Simulation summary

formula, space group, functional, heat of formation [eV/atom]
Sc3Rh5, Cmmm, r²SCAN, -0.82
Ti3Pt2Ga2, C2/m, r²SCAN, -0.75
Cs2NaZrBr6, Fm-3m, r²SCAN+rVV10, -1.84
AgCu2TiS4, I-42m, r²SCAN, -0.68
Rb2PbHgO4, C2, r²SCAN, -1.09
AgNb2S4, P3m1, r²SCAN+rVV10, -1.06
Na2PtBr4, I4/mmm, r²SCAN+rVV10, -1.09
NpSb3S6, P21/m, r²SCAN+rVV10, -0.77
Zr2MnGe2, P4/mbm, r²SCAN, -0.70
Ba2AgAu2, P4/mbm, r²SCAN, -0.61
CaRh2In9, P6/mmm, r²SCAN, -0.36
K2TlVSe4, I-42m, r²SCAN+rVV10, -1.03